benzotriazole adsorbed on bare Si(100), with buckled dimers (p(2×2)), not dissociated, surface concentration 0.85E14 cm-2 by rev-vdW-DF2//r²SCAN+rVV10 (remark: the same calculation in r2SCAN+rVV10 missed its lab check) -> adsorption energy (negative if bound) -1.97 eV
amorphous InGaZnO4 of low density (4.75 g/cm³), O atom (bonded to 2 Ga and 1 Zn; 3.15 Å from the defect) at interstitial H (charge +1; as a hydroxyl; nearest metals Ga at 2.4 Å, In at 2.7 Å, Ga at 3.3 Å, Zn at 3.5 Å and Ga at 3.7 Å) by HSE06 on r²SCAN geometries (remark: such values missed their lab check; a learned potential made the glass) -> ¹⁷O quadrupole coupling constant (C_Q) 5.05 MHz
SiH2(NMe2)2 adsorbed on amorphous SiO2 with 4.1 OH per nm², not dissociated, surface concentration 0.69E14 cm-2 by r²SCAN+rVV10 (remark: this method missed its lab check; one small patch, and a learned potential made the glass; the surface is metastable, as it has a lower form) -> adsorption energy (negative if bound) -1.03 eV
monoclinic HfO2 (space group P21/c), Al on Hf's site next to Al on Hf's site, charge -2 by DFT-r2SCAN -> O QTAIM charge (single atom, 2.8 Å from the defect centre, lower-valued of 2 site types there) -1.45 e, q_Bader(O) for one atom 2.8 Å from the defect center (higher of 2 distinct values at this distance) -1.37 e, Hf Bader charge (one atom, 3.0 Å from the defect center) 2.64 e, O Bader charge (one atom, 3.0 Å from the defect center) -1.41 e, O Bader charge (one atom, 3.4 Å from the defect center) -1.30 e, O Bader charge (mean of 3 atoms, 3.8 Å from defect centre) -1.41 e
clean Ru(0001) surface, reaction MoO2Cl2 → MoO2Cl* + Cl* at a full inhibitor layer of acetic acid (bound by AcOH → C2H3O2* + ½ H2; 7.6 per nm²), cell footprint 1.57 nm², gas pressure set to 10 Pa by transition-state theory on rev-vdW-DF2//r²SCAN+rVV10 (remark: not checked against measurements; the adsorbed precursor is ionized, so this holds only at about one per cell; the inhibitors move aside, over an unknown barrier; with estimated vibrations) -> Arrhenius activation energy of the surface reaction starting from the adsorbed state at 400 °C 1.70 eV, log10 of the rate constant from the adsorbed state in s⁻¹ at 400 °C -0.4, lg(rf / s⁻¹) per site, reverse reaction excluded, T = 400 °C -9.0
unsupported 6-cation-layer (100) slab cleaved from ferroelectric o-Hf₀.₅Zr₀.₅O₂ (Pca21), c as the polar axis, Hf and Zr alternating plane by plane, 1 O removed from each face of the 26 Å² slab cell with 2 Cl added for each one by r²SCAN+rVV10 (remark: not checked against measurements) -> mean cation Bader charge QB in cation layer 1 from the positively polarised surface 2.56 e, mean cation Bader charge QB in cation layer 2 from the positively polarised surface 2.67 e, mean cation Bader charge QB in cation layer 3 from the positively polarised surface 2.67 e, mean cation Bader charge QB in cation layer 4 from the positively polarised surface 2.67 e, mean cation Bader charge QB in cation layer 5 from the positively polarised surface 2.67 e, mean cation Bader charge QB in cation layer 6 from the positively polarised surface 2.55 e
the reaction Rh(Cp)* + O* → Rh* + cyclo[CH(O)CHCHCHCH]* on Rh(211) by RPBE//rev-vdW-DF2 (remark: this method puts whole depositions too far uphill) -> reaction energy relative to isolated adsorbed species, without coadsorbate interactions 1.07 eV
4H-SiC(0001̄) slab with the remaining surface sites capped by H atoms, reaction H(g) + SiH3* → SiH2* + H2(g) (abstraction by a radical) at a surface C atom, an adjacent carbon terminated by hydrogen, lateral cell area 0.98 nm² by r²SCAN+rVV10 (remark: the saddle may be that of another motion) -> transition-state shift in the cell's outward dipole with respect to the surface before the reaction step -0.02 e Å
a-Al₂O₃ (7.2 OH/nm²), reaction O-H* + Mo(NtBu)2(NMe2)2 → O-Mo(NtBu)2(NMe2)* + HNMe2 (Mo(NtBu)2(NMe2)2 = bis(tert-butylimido)bis(dimethylamido)molybdenum) at a full inhibitor layer of aniline (bound by aniline + OH* → C6H6N* + H2O; 4.5 per nm²), cell footprint 1.11 nm², gas pressure set to 10 Pa by transition-state theory on rev-vdW-DF2//r²SCAN+rVV10 (remark: not checked against measurements; a surface atom is drawn up, over an unknown barrier; crowded by its periodic images; from a constrained structure, not a true saddle; one patch of a glass that a learned potential made; the final products' energy is unknown; the slab has a lower form; with estimated vibrations) -> log10 of the net rate per site in s⁻¹ at 150 °C, ignoring competing reactions -127.1, log10 of the net rate per site in s⁻¹ at 250 °C, ignoring competing reactions -103.9, log10 of the net rate per site in s⁻¹ at 350 °C, ignoring competing reactions -88.1